{"formula": "rocksalt ScS", "xc": "DFT (PBE)", "density of states within about 0.4 eV of the Fermi level [states/eV per atom]": 0.529}